Calculated properties

With rVV10, we obtain for a Mo_Se⁰ center (site 1 of 7) in W₂Mo₂Se₇Te (Cm) (supercell size: 24 atoms) a total spin moment ms of the cell of 2 Bohr magnetons and a largest on-site spin moment of 1.375 Bohr magnetons.

With PBE, we obtain for a v_Sc⁰ center in ScInAl₂N₄ (P2/m) (supercell size: 32 atoms) (remark: doubtful) a total spin moment ms of the cell of 1.016 Bohr magnetons.

Calculations on a Sb_Se center (next to 3 In) in InGaSe₂ (R3m) (12.5% Sb doping) with r2SCAN+D3(BJ) (remark: doubtful) yield a total spin moment ms of the cell of 0.354 Bohr magnetons and a largest on-site spin moment of 0.088 Bohr magnetons.

Calculations on a v_O⁰ center (site 5 of 8) in HfZrTi₂O₈ (Pmm2) (supercell size: 24 atoms) with HSE06 (remark: doubtful) yield a total spin moment ms of the cell of 0.500 Bohr magnetons and a largest on-site spin moment of 0.078 Bohr magnetons.